{"compound": "NaO", "space_group": "Immm", "system": "(010) surface, 9.7 Å film", "method": "HSE", "calculated E_g [eV]": 3.02}
{"compound": "HfGa7", "space_group": "Fm-3m", "system": "Sn_Ga (next to 12 Ga), 1-in-28 replacement", "method": "LDA", "average DOS within approximately ±0.4 eV of the Fermi level [states/eV per atom]": 0.472}
{"compound": "LiFeO3", "space_group": "R-3", "system": "Co_Fe, 1-in-8 replacement", "method": "GGA-PBEsol", "calculated E_gap (HOMO-LUMO) [eV]": 0.173}
{"compound": "Pt4PdNi5", "space_group": "P4/mmm", "method": "GGA-PBEsol", "atomic volume [Å³ per atom]": 12.8}
{"compound": "Cd7SnS2Se6", "space_group": "P1", "system": "neutral S vacancy (next to 4 Cd and 2 Sn), 32-atom cell, from the pure elements", "method": "GGA-PBEsol", "formation energy [eV]": 1.97}
{"compound": "CaPtIn5", "space_group": "P4/mmm", "system": "Cd_In (11-fold site), 1-in-20 replacement", "method": "rev-vdW-DF2", "remark": "doubtful: it includes the strain energy of another functional's geometry", "ΔE_sub [eV]": 0.05}
{"compound": "TaSn2", "space_group": "P6422", "system": "(0001) surface, 9.8 Å film", "method": "r²SCAN", "γ_surf [J/m2]": 1.32}
{"compound": "ScZrN2", "space_group": "P4/mmm", "system": "Mo_Sc, 1-in-8 replacement", "method": "PET-OMAD-S (machine-learned potential)", "ΔE_sub [eV]": 3.46}
{"compound": "A15 trimolybdenum silicide", "space_group": "Pm-3n", "method": "MS1", "average DOS within approximately ±0.4 eV of the Fermi level [states/eV per atom]": 0.468}
{"compound": "YSc4InN6", "space_group": "P3m1", "system": "V_N⁰ (site 1 of 6), 36-atom supercell", "method": "HSE", "calculated largest gap near E_F [eV]": 0.816, "calculated E_gap (HOMO-LUMO) [eV]": 0.000}
{"compound": "germanium", "space_group": "P42/mnm", "system": "V_Ge⁰ (site 1 of 2), 48-atom supercell", "method": "r2SCAN0", "remark": "doubtful: the k-mesh, or the interpolation on it, may be too coarse", "total spin magnetic moment of the cell [Bohr magnetons]": 0.000, "maximum spin magnetic moment on a single atom [Bohr magnetons]": 0.000}
{"compound": "Ti6IrCo", "space_group": "I4/mmm", "method": "HSE", "average DOS within approximately ±0.2 eV of the Fermi level [states/eV per atom]": 0.640, "electron spin polarization in an energy window around E_F [%]": 3.63, "maximum spin magnetic moment on a single atom [Bohr magnetons]": 1.775}